DFT results

As3B2In2Sb in Cm was studied in OFR2 (remark: doubtful: it includes the strain energy of another functional's geometry), where its energy of formation equals 0.11 eV/atom.

Lu2Ni3Rh in R-3m was studied in HSE06 hybrid DFT, where its energy of formation equals -0.54 eV/atom.

L21 InPd2Zr was studied in DFT-LDA, where its energy of formation equals -0.75 eV/atom.

C3Ge4Si in P3m1 was studied in MACE-MPA-0 (machine-learned potential), where its energy of formation equals 0.39 eV/atom.